Simulation summary

transition-state theory on rev-vdW-DF2//r2SCAN+rVV10 predicts that the reaction O-Si(OEt)3* + NH2 → O-Si(OEt)2(OCHMe)* + NH3 (hydrogen abstraction by a radical; following O-H* + Si(OEt)4 → O-Si(OEt)3* + EtOH; the grafted Si is bonded to one O of the surface) on (101)-oriented alpha-cristobalite SiO₂ with a silanol number of 4.9 OH/nm2 (all single silanols) (computational cell spanning 1.63 nm^2) (remark: not checked against measurements; depends by tenths of an eV on whether the radical is hydrogen-bonded; depends on whether the radical takes a hydrogen bond) has a log10 of the rate of crossing the barrier in s⁻¹ (from the gas at 1 Torr, per free site, 100 °C) of 5.0, a log10 of the rate of crossing the barrier in s⁻¹ (from the gas at 1 Torr, per free site, 200 °C) of 4.6, a log10 of the rate of crossing the barrier in s⁻¹ (from the gas at 1 Torr, per free site, 300 °C) of 4.4 and a log10 of the rate of crossing the barrier in s⁻¹ (from the gas at 1 Torr, per free site, 400 °C) of 4.2.